Compound  Case  Functional  Remark  Result
reaction of TiI₄ with N₂H₄ to form Ti(NH₂NH)I₃ and HI in the gas phase  -  transition-state theory with Eckart tunneling on ωB97M-V//ωB97X-D3(BJ)  this method missed its lab check on rates; overstated, as the saddle lies below the reactants  log10 of the rate constant in cm³ molecule⁻¹ s⁻¹ (100 °C, high-pressure limit) -11.9; log10 of the rate constant in cm³ molecule⁻¹ s⁻¹ (200 °C, high-pressure limit) -12.4; log10 of the rate constant in cm³ molecule⁻¹ s⁻¹ (300 °C, high-pressure limit) -12.7; log10 of the rate constant in cm³ molecule⁻¹ s⁻¹ (400 °C, high-pressure limit) -12.9
the gas-phase oxidative addition Ru(C6H6) + H2O → RuH(C6H6)(OH)  -  transition-state theory with Eckart tunneling on r2SCAN-D4//ωB97X-D3(BJ) (ωB97X-V for some structures)  the same calculation in ωB97M-V missed its lab check on rates; needs a change of spin, so may be far slower; may be far slower at low pressure  log10 of the rate constant in cm³ molecule⁻¹ s⁻¹ (100 °C, singlet path, high-pressure limit) -12.9; log10 of the rate constant in cm³ molecule⁻¹ s⁻¹ (200 °C, singlet path, high-pressure limit) -12.9; log10 of the rate constant in cm³ molecule⁻¹ s⁻¹ (300 °C, singlet path, high-pressure limit) -12.9; log10 of the rate constant in cm³ molecule⁻¹ s⁻¹ (400 °C, singlet path, high-pressure limit) -12.8
the gas-phase insertion SiHCl3 + SiH2 → SiH2ClSiHCl2  -  transition-state theory with Eckart tunneling on r2SCAN-D4//ωB97X-D3(BJ)  the same calculation in ωB97M-V missed its lab check on rates; overstated, as the saddle lies below the reactants; may be far slower at low pressure  log10 of the rate constant in cm³ molecule⁻¹ s⁻¹ (100 °C, high-pressure limit) -9.4; log10 of the rate constant in cm³ molecule⁻¹ s⁻¹ (200 °C, high-pressure limit) -9.7; log10 of the rate constant in cm³ molecule⁻¹ s⁻¹ (300 °C, high-pressure limit) -10.2; log10 of the rate constant in cm³ molecule⁻¹ s⁻¹ (400 °C, high-pressure limit) -10.6
the gas-phase ligand exchange Mo(CH2CHCH2)Cp(CO)2 + Al(CH3)3 → Mo(CH2CHCH2)(CH3)(CO)2 + Al(CH3)2Cp  -  transition-state theory with Eckart tunneling on ωB97M-V//ωB97X-D3(BJ)  not checked against measurements  log10 of the rate constant in cm³ molecule⁻¹ s⁻¹ (100 °C, high-pressure limit) -38.4; log10 of the rate constant in cm³ molecule⁻¹ s⁻¹ (200 °C, high-pressure limit) -32.9; log10 of the rate constant in cm³ molecule⁻¹ s⁻¹ (300 °C, high-pressure limit) -29.8; log10 of the rate constant in cm³ molecule⁻¹ s⁻¹ (400 °C, high-pressure limit) -27.6
gas-phase reaction Hf(CH3O)3Cp + SiH(NH2)3 → HfH(CH3O)2Cp + Si(NH2)3(OCH3)  second reactant: a molecular model of a hydride on nitride; surface modeled: silicon nitride  transition-state theory with Eckart tunneling on PBE0-D3(BJ)//ωB97X-D3(BJ)  not checked against measurements; another of the model's groups binds in the highest saddle, which may lie too low; overstated, as the saddle lies below the reactants  log10 of the rate constant in cm³ molecule⁻¹ s⁻¹ (100 °C, high-pressure limit) -17.9; log10 of the rate constant in cm³ molecule⁻¹ s⁻¹ (200 °C, high-pressure limit) -17.8; log10 of the rate constant in cm³ molecule⁻¹ s⁻¹ (300 °C, high-pressure limit) -17.7; log10 of the rate constant in cm³ molecule⁻¹ s⁻¹ (400 °C, high-pressure limit) -17.6
gas-phase reaction Hf(CH3)2Cp2 + B(OH)(OSiH3)2 → Hf(OB(OSiH3)2)(CH3)2Cp + CpH  second reactant: a molecular model of boron's hydroxyl; surface modeled: silica  transition-state theory with Eckart tunneling on PBE0-D3(BJ)//ωB97X-D3(BJ)  not checked against measurements; part of the path wasn't followed, so the barrier may be higher  log10 of the rate constant in cm³ molecule⁻¹ s⁻¹ (100 °C, high-pressure limit) -26.4; log10 of the rate constant in cm³ molecule⁻¹ s⁻¹ (200 °C, high-pressure limit) -24.3; log10 of the rate constant in cm³ molecule⁻¹ s⁻¹ (300 °C, high-pressure limit) -22.9; log10 of the rate constant in cm³ molecule⁻¹ s⁻¹ (400 °C, high-pressure limit) -21.9
gas-phase addition pathway from CrO₂Cl₂ + H₂O to CrO(OH)₂Cl₂  -  transition-state theory with Eckart tunneling on ωB97M-V//ωB97X-D3(BJ)  not checked against measurements; may be far slower at low pressure  log10 of the rate constant in cm³ molecule⁻¹ s⁻¹ (100 °C, high-pressure limit) -33.3; log10 of the rate constant in cm³ molecule⁻¹ s⁻¹ (200 °C, high-pressure limit) -29.2; log10 of the rate constant in cm³ molecule⁻¹ s⁻¹ (300 °C, high-pressure limit) -26.5; log10 of the rate constant in cm³ molecule⁻¹ s⁻¹ (400 °C, high-pressure limit) -24.5
gas-phase reaction MoOCl4 + cyclo[OSiH2OSiH2] → MoO(OSiH2OSiH2Cl)Cl3  second reactant: a molecular model of a siloxane ring of two Si; surface modeled: silica  transition-state theory with Eckart tunneling on CCSD(T)//ωB97X-D3(BJ)  not checked against measurements; overstated, as the saddle lies below the reactants; its basis overbinds saddles with such heavy atoms, so the barrier is probably too low  log10 of the rate constant in cm³ molecule⁻¹ s⁻¹ (100 °C, high-pressure limit) -11.5; log10 of the rate constant in cm³ molecule⁻¹ s⁻¹ (200 °C, high-pressure limit) -12.2; log10 of the rate constant in cm³ molecule⁻¹ s⁻¹ (300 °C, high-pressure limit) -12.5; log10 of the rate constant in cm³ molecule⁻¹ s⁻¹ (400 °C, high-pressure limit) -12.8
oxidative addition reaction Rh(CH₂CHCH₂)(CO) + CH₃CH₂I → Rh(CH₂CHCH₂)(C₂H₅)I(CO) in the gas phase  -  transition-state theory with Eckart tunneling on r2SCAN-D4//ωB97X-D3(BJ)  the same calculation in ωB97M-V missed its lab check on rates; overstated, as the saddle lies below the reactants; may be far slower at low pressure; backside and radical paths weren't searched  log10 of the rate constant in cm³ molecule⁻¹ s⁻¹ (100 °C, high-pressure limit) -9.6; log10 of the rate constant in cm³ molecule⁻¹ s⁻¹ (200 °C, high-pressure limit) -10.2; log10 of the rate constant in cm³ molecule⁻¹ s⁻¹ (300 °C, high-pressure limit) -11.0; log10 of the rate constant in cm³ molecule⁻¹ s⁻¹ (400 °C, high-pressure limit) -11.7
the gas-phase abstraction Ir(EtCp)(cod) + OH → Ir(cyclo[C(CHCH3)CHCHCHCH])(cod) + H2O  cod: 1,5-cyclooctadiene  transition-state theory with Eckart tunneling on PW6B95-D3(BJ)//ωB97X-D3(BJ)  not checked against measurements; overstated, as the saddle lies below the reactants  log10 of the rate constant in cm³ molecule⁻¹ s⁻¹ (100 °C, high-pressure limit) -10.1; log10 of the rate constant in cm³ molecule⁻¹ s⁻¹ (200 °C, high-pressure limit) -10.7; log10 of the rate constant in cm³ molecule⁻¹ s⁻¹ (300 °C, high-pressure limit) -11.1; log10 of the rate constant in cm³ molecule⁻¹ s⁻¹ (400 °C, high-pressure limit) -11.4
reaction of GeCl₄ with HI to form GeCl₃I and HCl in the gas phase  -  transition-state theory with Eckart tunneling on PBE0-D3(BJ)//ωB97X-D3(BJ)  the same calculation in ωB97M-V missed its lab check on rates  log10 of the rate constant in cm³ molecule⁻¹ s⁻¹ (100 °C, high-pressure limit) -29.7; log10 of the rate constant in cm³ molecule⁻¹ s⁻¹ (200 °C, high-pressure limit) -26.1; log10 of the rate constant in cm³ molecule⁻¹ s⁻¹ (300 °C, high-pressure limit) -23.7; log10 of the rate constant in cm³ molecule⁻¹ s⁻¹ (400 °C, high-pressure limit) -22.0
gas-phase oxidative addition Ru(chd)(CO)2 + H2 → RuH2(chd)(CO)2  chd: 1,3-cyclohexadiene  transition-state theory with Eckart tunneling on ωB97M-V//ωB97X-D3(BJ)  this method missed its lab check on rates; in ωB97M-V at 300 °C it's limited by collisions, so only an upper bound; a lower saddle may exist; overstated, as the saddle lies below the reactants; may be far slower at low pressure  log10 of the rate constant in cm³ molecule⁻¹ s⁻¹ (100 °C, high-pressure limit) -8.8; log10 of the rate constant in cm³ molecule⁻¹ s⁻¹ (200 °C, high-pressure limit) -8.8; log10 of the rate constant in cm³ molecule⁻¹ s⁻¹ (300 °C, high-pressure limit) -8.9; log10 of the rate constant in cm³ molecule⁻¹ s⁻¹ (400 °C, high-pressure limit) -9.1